DFT results

compound	space group	method	vibrational free energy (50 K) [meV/atom]	vibrational free energy (100 K) [meV/atom]	vibrational free energy (200 K) [meV/atom]	vibrational free energy (298 K) [meV/atom]	vibrational free energy (600 K) [meV/atom]	vibrational free energy (1000 K) [meV/atom]
monoclinic Mg2Se3O8	C2/c	r²SCAN	70	68	59	42	-44	-212
monoclinic Al4(P2S6)3	C2	r2SCAN+rVV10	54	52	41	22	-77	-265
MgZn2O3	Cc	r²SCAN	65	63	54	37	-49	-220
BaMn2AsP	I4mm	r²SCAN	30	26	5	-26	-164	-407
cubic Hg3S2F2	I213	r²SCAN	26	18	-9	-48	-209	-481
hexagonal La3BeScS7	P63	r²SCAN	39	36	20	-6	-127	-346
cubic MgTiRhGa	F-43m	r²SCAN	38	36	21	-4	-123	-339
trigonal lutetium oxysulfide (Lu2O2S)	P-3m1	r²SCAN	52	49	37	16	-87	-282
orthorhombic CoWO3F2	Cmcm	r2SCAN+U	64	62	51	32	-64	-246
CaGa2As2	R-3m	r²SCAN	30	26	6	-24	-160	-400
tetragonal YAgOTe	P4/nmm	r²SCAN	33	28	6	-26	-167	-412
triclinic Mg4ZrN4	P-1	r²SCAN	70	69	62	49	-28	-186
Li2CN2	I4/mmm	r²SCAN	105	104	99	87	22	-116
hexagonal Nb3Te4	P63/m	r2SCAN+rVV10	27	22	1	-32	-175	-425
orthorhombic TlMo2O2Cl7	Pmmn	r2SCAN+U+rVV10	39	33	11	-21	-160	-402
double perovskite Ca2InOsO6	-	r²SCAN	61	60	51	33	-57	-232
D024 HfPd3	P63/mmc	r²SCAN	25	21	0.0	-33	-177	-428
tetragonal PtAlCrO6	P42nm	r²SCAN	82	82	77	66	0.0	-141
monoclinic C4H2N3O4Rb	P21/c	r2SCAN+rVV10	151	149	140	127	63	-65
monoclinic Ag2HgSnTe3S	Cm	r2SCAN+rVV10	18	9	-24	-69	-248	-547
tetragonal Cs4Pa3O10	I4/mmm	r²SCAN	40	37	19	-7	-131	-353
NaCdAlF6	Pnma	r²SCAN	54	52	41	21	-79	-269
orthorhombic ZnBe2S3	Fdd2	r²SCAN	62	61	52	36	-51	-223
monoclinic Sm2MnTiO6	P21/c	r2SCAN+U	59	58	47	30	-63	-242
rhombohedral Ba3InRhO6	R-3c	r²SCAN	50	47	34	12	-94	-293
coesite (silicon dioxide)	-	r²SCAN	105	105	99	88	26	-106
rhombohedral NaLaSe2	R-3m	r2SCAN+rVV10	22	17	-8	-44	-199	-464
cubic LaCu3Co4O12	Im-3	r2SCAN+U	77	76	71	59	-12	-159
K2Fe(SO4)2·2H2O	P-1	r2SCAN+U	131	129	119	104	26	-124
V3GeC	Cmcm	r²SCAN	59	58	48	31	-61	-239
NaPrTe2	Fd-3m	r2SCAN+rVV10	18	11	-18	-59	-229	-514
LaRh(BO3)2	R-3	r²SCAN	96	94	86	72	-1	-150